Calculated properties

formula, symmetry, case, theory, remark, result
Ca2RhZn3, P63/mmc, "(10-10) surface, 13.8 Å film", HSE06, -, density of electronic states g(E) within roughly 0.2 eV on either side of the Fermi level 0.444 states/eV per atom
Zr₅Se₄, "I4/m, #87", -, PBEsol, -, density of electronic states g(E) within roughly 0.2 eV on either side of the Fermi level 0.644 states/eV per atom
(110) CaMgAu₂ surface, "P4/mmm, #123", 9.7 Å film, PBEsol, doubtful, density of electronic states g(E) within roughly 0.2 eV on either side of the Fermi level 0.381 states/eV per atom
(100) Y₅SiSe₅ surface, "C2/m, #12", 12.1 Å film, r2SCAN+SOC, -, density of electronic states g(E) within roughly 0.2 eV on either side of the Fermi level 0.284 states/eV per atom
WSb2S, C2/m, "(110) surface, 15.6 Å film", HSE06, -, density of electronic states g(E) within roughly 0.2 eV on either side of the Fermi level 0.173 states/eV per atom
(001) TiTa surface, "P4/nmm, #129", 12.9 Å film, r2SCAN+rVV10, -, density of electronic states g(E) within roughly 0.2 eV on either side of the Fermi level 1.550 states/eV per atom
(110) Ti₃V₂N₄ surface, "C2/m, #12", 11.1 Å film, vdW-DF3-opt1, -, density of electronic states g(E) within roughly 0.2 eV on either side of the Fermi level 0.512 states/eV per atom
(101) Ca₃La₄ surface, "I4/mmm, #139", 7.4 Å film, BLYP, doubtful, density of electronic states g(E) within roughly 0.2 eV on either side of the Fermi level 1.474 states/eV per atom
(100) Co₂Ni₈Zn surface, "C2/m, #12", 12.2 Å film, HISS, "doubtful: the cells may be in different spin or electronic states, so their differences needn't come from the stated change", density of electronic states g(E) within roughly 0.2 eV on either side of the Fermi level 0.190 states/eV per atom; spin polarization near the Fermi level 22.00 %; maximum atom-resolved spin moment 2.393 μB
(010) PdAg₄Sn surface, "C2/m, #12", 6.4 Å film, r²SCAN, -, density of electronic states g(E) within roughly 0.2 eV on either side of the Fermi level 0.357 states/eV per atom
Pt3Cu4, I4/mmm, -, HSE06, -, density of electronic states g(E) within roughly 0.2 eV on either side of the Fermi level 0.335 states/eV per atom
(010) Au₅Cu surface, "Amm2, #38", 8.5 Å film, HSE06, -, density of electronic states g(E) within roughly 0.2 eV on either side of the Fermi level 0.267 states/eV per atom
Pt4Ni4Ga, -, "(100) film, about 8 Å thick (on the ordered crystal's own axes)", r²SCAN, -, density of electronic states g(E) within roughly 0.2 eV on either side of the Fermi level 0.884 states/eV per atom; spin polarization near the Fermi level -58.04 %; maximum atom-resolved spin moment 0.782 μB
CoPdNi, C2/m, "(001) surface, 10.1 Å film", PBEsol, -, density of electronic states g(E) within roughly 0.2 eV on either side of the Fermi level 1.054 states/eV per atom; spin polarization near the Fermi level -73.30 %; maximum atom-resolved spin moment 1.981 μB
(110) La₂InGa surface, "Fm3̄m, #225", 16.2 Å film, v2-sregTM, -, density of electronic states g(E) within roughly 0.2 eV on either side of the Fermi level 0.717 states/eV per atom
(010) NiSnSb surface, "Pmn2₁, #31", 10.9 Å film, HSE06, doubtful, density of electronic states g(E) within roughly 0.2 eV on either side of the Fermi level 0.431 states/eV per atom
Ti3MoPt, Cmcm, -, LDA, -, density of electronic states g(E) within roughly 0.2 eV on either side of the Fermi level 0.728 states/eV per atom
TiW₂AgAl₅, "Fmm2, #42", -, PBEsol, -, density of electronic states g(E) within roughly 0.2 eV on either side of the Fermi level 0.751 states/eV per atom
W₂PtPd₃, -, "(110) slab, about 9 Å thick (on the ordered crystal's own axes), with Ag for the outermost Pd", optB86b-vdW, -, density of electronic states g(E) within roughly 0.2 eV on either side of the Fermi level 0.608 states/eV per atom
(112̄0) ZnSnSbBi surface, "R3m, #160", 6.8 Å film, r2SCAN+SOC, -, density of electronic states g(E) within roughly 0.2 eV on either side of the Fermi level 0.525 states/eV per atom
(001) FeSi-type PdGa surface, -, 9.8 Å film, N12, -, density of electronic states g(E) within roughly 0.2 eV on either side of the Fermi level 0.309 states/eV per atom
VIr2, I41/amd, "(001) surface, 11.5 Å film", v2-sregTM, -, density of electronic states g(E) within roughly 0.2 eV on either side of the Fermi level 0.929 states/eV per atom; spin polarization near the Fermi level 12.64 %; maximum atom-resolved spin moment 0.444 μB
(001) Ti₃Cu₂Al₄ surface, "C2/m, #12", 20.3 Å film, optB88-vdW, -, density of electronic states g(E) within roughly 0.2 eV on either side of the Fermi level 0.623 states/eV per atom
HfRuPdGa, I-4m2, "(100) surface, 10.5 Å film", HSEsol, -, density of electronic states g(E) within roughly 0.2 eV on either side of the Fermi level 0.381 states/eV per atom